Formula, Symmetry, System, Functional, Remark, Result
"Si(100)-2×1:H, with a single H on every dimer atom", -, "reaction Si-H* + HfCp(NMe2)3 → Si-NMe2* + HfH(C5H5)(NMe2)2 (HfCp(NMe2)3 = (cyclopentadienyl)tris(dimethylamido)hafnium), slab cell with a surface area of 1.18 nm²", r2SCAN+rVV10, -, "d_Si-N (new bond, product state) 1.73 Å"
"alpha-cristobalite SiO2 (101) surface, single silanol coverage 4.9 /nm²", -, "reaction O-Mg(C5H5)* + NH3 → O-Mg(NH2)* + CpH (co-reactant's ligand exchange; following O-H* + MgCp2 → O-Mg(C5H5)* + CpH; the grafted Mg is bonded to one O and one OH of the surface), lateral cell area of 1.63 nm²", ωB97M-V//r2SCAN+rVV10, not checked against measurements, "adsorption energy of the reactant before it reacts (negative values mean binding) -1.09 eV; ΔE_rxn from the separated reactants to the separated products, at the most favourable site found 1.10 eV"
gaseous MoCpMe⁺, -, cation of: (cyclopentadienyl)(methyl)molybdenum, ωB97M-V//ωB97X-D3(BJ), -, spin degeneracy of the electronic ground state 4
beta-Si3N4, -, "S_N, -3 charge state, on the nitrogen site with 3 silicon neighbors between 1.73 and 1.74 Å", r2SCAN, -, "Bader charge of one Si atom 1.4 Å from the defect center 2.38 e; Si Bader charge (mean of 2 atoms, 2.1 Å from defect centre) 1.87 e; Bader charge of one Si atom 2.5 Å from the defect center 3.02 e; N Bader charge (mean of 4 atoms, 2.6 Å from defect centre) -2.28 e; partial charge q from Bader analysis of one N atom 3.3 Å away from the defect center, the lower in signed value of 2 types there -2.34 e; partial charge q from Bader analysis of one N atom 3.3 Å away from the defect center, the higher in signed value of 2 types there -2.26 e"
reaction B2* → 2 B* on Ni-terminated δ-Ni2Si(100) (axes b < a < c), -, -, r2SCAN+rVV10//rev-vdW-DF2, the same calculation in rev-vdW-DF2 missed its lab check; the saddle has no imaginary mode on a rigid slab; the surface itself rearranges, "forward barrier E_a,fwd, referenced to the adsorbed reactant 0.57 eV"
amorphous InGaZnO4 of low density (4.75 g/cm³), -, "Ga atom (bonded to 4 O; 4.00 Å from the defect) at an O vacancy (charge +2; the missing O was bonded to 1 In, 1 Ga and 2 Zn; nearest metals Zn at 2.0 Å, Ga at 2.1 Å, Zn at 2.1 Å, In at 2.9 Å and Zn at 3.1 Å)", HSE06 on r2SCAN geometries, such values missed their lab check; a learned potential made the glass, ⁷¹Ga quadrupole coupling constant (C_Q) -14.8 MHz
gaseous tris(dimethylamido)gallium (Ga(NMe2)3), -, "C atom (bonded to 3 H and N; one of 6 alike), isolated molecule", HSE06 ΔSCF on r2SCAN+rVV10 geometries, "its lab check passed, but lacked some of these elements", C 1s XPS binding energy on the vacuum scale with single-line experimental calibration 291.06 eV; C 1s core-level shift with respect to C bound to 4 H atoms in gaseous CH4 0.22 eV
"cubic MgO (110) slab model (rock salt, Fm-3m, 10 cation layers, no substrate)", -, "2×2 supercell, 2 HF adsorbed on each surface per 50 Å² cell", r2SCAN+rVV10, not checked against measurements; sensitive to the arrangement of H; the k-mesh can miss a band edge, ionization energy averaged over both surfaces 6.69 eV; electron affinity averaged over both surfaces 2.31 eV; calculated bandgap energy (counting any surface states) 4.38 eV
substitutional Fe on the W site next to Se vacancy in freestanding 2H-WSe2 monolayer, -, -, HSE06, not checked against measurements, "pairing energy (neutral defects, energy cost of separating the pair) 0.89 eV"
a-InGaZnO (In:Ga:Zn = 3:1:2), -, "In atom (neighbours O at 2.11, 2.11 and 2.14 Å; nearest metal In at 3.16 Å; 1.76 Å from the defect) with the most spin in its sphere at an O vacancy (charge +1; the missing O was bonded to 1 In, 1 Ga and 2 Zn; nearest metals In at 1.8 Å, Zn at 2.2 Å, Zn at 2.6 Å, Ga at 3.0 Å and Ga at 3.6 Å)", HSE06 on r2SCAN geometries, not checked against measurements; a learned potential made the glass; this method's Ga and In couplings were 30 to 70% too small in two measured radicals; the isotropic part lacks core polarization; this form is never the stable one in HSE06, A_iso(¹¹⁵In) 5032 MHz; weakest principal hyperfine coupling to the indium-115 nucleus 4938 MHz; principal value of A(¹¹⁵In) with the second-largest magnitude 4938 MHz; ¹¹⁵In A-tensor principal value (largest by absolute value) 5218 MHz
gas-phase dissociative electron attachment e⁻ + MoCpF2 → MoF2⁻ + Cp, -, -, PBE0-D3(BJ)//ωB97X-D3(BJ), not checked against measurements; a ground state's spin is unsure, thermochemical threshold E_th(0 K) 2.15 eV
amorphous Ga-Zn oxide (Ga:Zn = 1:5), -, "Zn atom (bonded to 4 O at 1.91 to 2.04 Å), defect-free, quenched sample 1", LAK on r2SCAN geometries, such values missed their lab check; a learned potential made the glass, ⁶⁷Zn NQCC (C_Q) 18.4 MHz
added Sb atom in a-Al2O3, -, "ensemble mean over amorphous models, lowest-energy site in each", r2SCAN, not checked against measurements; a learned potential made the glass; charge or spin leaves the guest in some cells; an electronic state is unsure; inside a band, trap level E_t − E_v (4+/3+) -0.37 eV
the gas-phase dissociative electron attachment e⁻ + ZrFCl → ZrCl⁻ + F, -, -, CCSD(T)//ωB97X-D3(BJ), not checked against measurements, thermochemical threshold E_th(0 K) 5.66 eV
amorphous WO3 with 4.1 OH per nm² (a model of tungsten's native oxide), -, "reaction O-H* + MoO2Cl2 → O-MoO2Cl* + HCl at a full inhibitor layer of acetic acid (bound by AcOH + OH* → C2H3O2* + H2O; 3.4 per nm²), less one molecule per cell,, 1.46 nm² cell", r2SCAN+rVV10, not checked against measurements; one patch of a glass that a learned potential made, "E_TS relative to the separated reactants 0.00 eV; E_TS − E_IS, with the adsorbed state as initial state (IS) 0.82 eV; E_TS(inhibited) − E_TS(uninhibited), each at its best site 0.29 eV; adsorbed-product state energy with respect to the isolated reactants -0.22 eV"
tetragonal BaTiO3(001) thin film (space group P4mm) with vanadium (001) top and bottom electrodes shorted together, -, "17 cation planes thick, ending in TiO2, bcc V strained to fit the film, abrupt single-domain model, planes counted from the interface that the polarization points away from", r2SCAN+rVV10, not checked against measurements; the electrode is strained by up to 5.9%, polar cation–anion off-centring along the film normal in cation layer 7 0.13 Å; polar cation–anion off-centring along the film normal in cation layer 8 0.11 Å; polar cation–anion off-centring along the film normal in cation layer 9 0.13 Å; polar cation–anion off-centring along the film normal in cation layer 10 0.11 Å; polar cation–anion off-centring along the film normal in cation layer 11 0.13 Å; polar cation–anion off-centring along the film normal in cation layer 12 0.11 Å
Si-Si bond-breaking attack of OH⁻(aq) on the SiHF2-SiH3 cluster model of silicon, -, "3 added explicit waters, c(etchant) = 1 mol/L, along the associative path", PBE0-D3(BJ)/SMD//B3LYP-D4, "this method missed its lab check; no saddle was found, so a constrained structure stands in for it", ΔG at 25 °C from the separated reactants to the first transition state (Si–O bond formation with hydrogen transfer) 36.1 kJ mol⁻¹
cubic Cr3Si, Pm-3n, "randomly placed Cr atoms on Si sites, 6.2 defects per 100 lattice sites, i.e. 25% of the Si sublattice, static lattice, directionally averaged", PBEsol + Kubo-Greenwood, not checked against measurements, residual electrical resistivity 75.9 μΩ-cm; residual electrical resistivity normalized by defect concentration 12 μΩ cm per % of sites
hexagonal TaN, P-6m2, "free-standing 1.17 nm thick (11-20) film, 8-layer slab", r2SCAN, "not checked against measurements; magnetic here, unlike the bulk, perhaps spuriously", E − E_bulk per atom at 0 K 0.386 eV per atom; surface excess energy based on nominal area at 0 K 3.37 J/m2
a-InGaZnO (In:Ga:Zn = 2:3:1), -, metal with the most spin at an O vacancy (charge +1), HSE06 on r2SCAN geometries, not checked against measurements; a learned potential made the glass; this method's Ga and In couplings were 30 to 70% too small in two measured radicals; the isotropic part lacks core polarization; such forms are almost never the stable ones; some sites may ionize in a larger cell, isotropic ⁶⁹Ga hyperfine coupling (highest of 16 sites where that is Ga) 2811 MHz; scatter (1σ) of the isotropic ⁶⁹Ga hyperfine coupling (over 16 sites where that is Ga) 660 MHz
a shorted capacitor of tetragonal (P4mm) BaTiO3 (001) between RuO2-ended SrRuO3(001) electrodes, -, "17 cation planes thick, ending in BaO, at -2% biaxial strain, cubic perovskite SrRuO3 strained to fit the film, abrupt single-domain model, planes counted from the interface that the polarization points away from", r2SCAN+rVV10, not checked against measurements, average Bader charge of the cations in cation plane 7 1.56 e; average Bader charge of the cations in cation plane 8 2.29 e; average Bader charge of the cations in cation plane 9 1.56 e; average Bader charge of the cations in cation plane 10 2.29 e; average Bader charge of the cations in cation plane 11 1.56 e; average Bader charge of the cations in cation plane 12 2.29 e
gaseous PtF6, -, name: platinum hexafluoride, binary-encounter-Bethe (BEB) theory on Hartree-Fock orbitals with an ωB97M-V threshold, not checked against measurements; its ionization threshold is unsure; Hartree-Fock's electronic state may differ from DFT's, Maxwellian electron-impact ionization rate coefficient at T_e = 2 eV 5.8e-18 m³/s; Maxwellian electron-impact ionization rate coefficient at T_e = 3 eV 1.4e-16 m³/s; Maxwellian electron-impact ionization rate coefficient at T_e = 5 eV 2.4e-15 m³/s; Maxwellian electron-impact ionization rate coefficient at T_e = 10 eV 2.6e-14 m³/s
added Zn atom in a-AlN, -, "ensemble mean over amorphous models, lowest-energy site in each", DD-PBE0 on r2SCAN geometries, not checked against measurements; a learned potential made the glass, trap level E_t − E_v (2+/0) 2.22 eV
free-standing (100) slab of tetragonal (P42/nmc) HfO2 with 8 cation layers, -, "Miller indices referred to a 3.6 × 3.6 × 5.2 Å cell, NH substituted for O, 1 per 37 Å² surface cell on each side", HSE06 on r2SCAN+rVV10 geometries, "not checked against measurements; the film left that phase as it relaxed, and what it became depends on the search; sensitive to the arrangement of H; the k-mesh can miss a band edge", ionization energy averaged over both surfaces 5.89 eV; electron affinity averaged over both surfaces 1.11 eV; calculated bandgap energy (counting any surface states) 4.78 eV